With RPBE ΔSCF on r2SCAN+rVV10 geometries, we obtain for a surface Ir atom (bonded to 9 Ir, and to C of the adsorbate; 1.2 Å below the adsorbate-free surface's top heavy atom) beside the adsorbed product of the step Pt(MeCp)Me3 → C9H15Pt* + H* (Pt(MeCp)Me3 dissociates at a C-H bond of the ring's methyl) on Ir(111), with a quarter layer of O in fcc hollows (2×2) (coverage 0.98 per nm²) (remark: its lab check passed, but had no case like this; the product may have lower forms) an Ir 4f7/2 core-level binding energy relative to EF (calibrated against one experimental peak) of 60.36 eV and a ΔBE(Ir 4f7/2) vs. the substrate peak of -0.45 eV.
Calculations on gaseous GeOCl2⁺ (doublet, cation of: dichlorooxogermanium) with ωB97X-D3(BJ) yield a harmonic normal-mode frequency no. 1 of 6 counted from the lowest of 141 1/cm, a harmonic normal-mode frequency no. 2 of 6 counted from the lowest of 170 1/cm, a harmonic normal-mode frequency no. 3 of 6 counted from the lowest of 173 1/cm, a harmonic normal-mode frequency no. 4 of 6 counted from the lowest of 479 1/cm, a harmonic normal-mode frequency no. 5 of 6 counted from the lowest of 578 1/cm and a harmonic normal-mode frequency no. 6 of 6 counted from the lowest of 797 1/cm.
Calculations on gas-phase elimination of atomic oxygen from CoO(OH)⁺ yielding Co(OH)⁺ with ωB97M-V//ωB97X-D3(BJ) (remark: not checked against measurements; unsure, as CCSD(T) disagrees; a ground state's spin is unsure; spin-contaminated) yield a fragmentation energy at 0 K of 1.71 eV.
Calculations on the gas-phase dissociative electron attachment e⁻ + Ta(SiMe3)F4 → Ta(SiMe3)F3⁻ + F with B2GP-PLYP-D3(BJ)//ωB97X-D3(BJ) (remark: not checked against measurements) yield a 0 K thermochemical threshold energy of 4.99 eV.
With r2SCAN+rVV10, we obtain for the etch step (*Ge)SiH2F + H(g) → *Ge• + SiH3F(g) (H• breaking the last Si-Ge back bond, from the Si side) on (111) surface of germanium with every outermost atom terminated by a single hydrogen atom (computational cell spanning 1.25 nm² in the surface plane) a change in outward dipole moment per cell after the reaction step and removal of any gaseous product, relative to the surface before the step of 0.04 e Å.
Calculations on an O atom (bonded to C, and to Si of the surface) of intact adsorbed HCHO on clean Si(100)-p(2×2) with buckled dimers (0.85 nm⁻² coverage) with r2SCAN ΔSCF on r2SCAN+rVV10 geometries (remark: not checked against measurements) yield an EB(O 1s) − EB(O 1s, O bonded to C in HCHO gas) of -3.25 eV, an O 1s XPS shift due to initial-state effects, relative to C-bound O in HCHO vapor of 0.06 eV and a screening contribution to the O 1s binding energy shift with respect to O bound to C in gaseous HCHO of -3.31 eV.
Calculations on a defect pair of substitutional Al on the Si site and substitutional C on the Si site in low quartz (silicon dioxide) (charge 0, spin 1/2, about C1 symmetry, nucleus: Si with 4 O at 1.60 to 1.66 Å, 1.66 Å from the atom with the most spin) with r2SCAN on HSE06 geometries yield a spin density integrated over the atom's Voronoi cell of -0.007 electrons.
Calculations on a 2-atom Mg cluster on monolayer WSe2 (unreacted with the surface) with HSE06+D3(BJ)//r2SCAN+rVV10 (remark: the same calculation in r2SCAN+rVV10 missed its lab check; the heaped form may be barely stable, or a saddle) yield an energy of the heaped or upright form less the flat-lying form of 0.38 eV.
With r2SCAN, we obtain for wz-AlN:Mg,Ta with 25% Mg and 12.5% Ta as percentages of all cation sites ((0001) film, εxx = εyy = -1%, single SQS cell (Al30Mg12Ta6N48)) (remark: not checked against measurements) a c-axis longitudinal acoustic velocity with piezoelectric stiffening of 8.13 km s⁻¹.
With r2SCAN-D4//ωB97X-D3(BJ), we obtain for gaseous SiMe3(tBu) (name: (tert-butyl)trimethylsilane) (remark: not checked against measurements) a VIE of 8.87 eV and an adiabatic ionization potential of 7.94 eV.
Calculations on the gas-phase dissociation P(tBu)Cl2 → PCl2 + tBu with r2SCAN-D4//ωB97X-D3(BJ) (remark: not checked against measurements) yield a bond dissociation energy at 0 K of 2.39 eV.
With HSE06 on r2SCAN+rVV10 geometries, we obtain for a parallel bilayer of HfS2 on ZrS2 in AbC AbC stacking (sites lettered from the bottom, anions in capitals, strained to a common lattice) (remark: not checked against measurements) a valence band edge Ev at the zone centre relative to the vacuum above the top surface of -7.030 eV, a proportion of the valence-band-edge state localised in layer 1 from the bottom of 68 %, a proportion of the valence-band-edge state localised in layer 2 from the bottom of 32 %, a conduction band edge at M with respect to the vacuum level above the slab of -5.122 eV, a CBM weight on layer 1 from the bottom of 97 % and a CBM weight on layer 2 from the bottom of 3 %.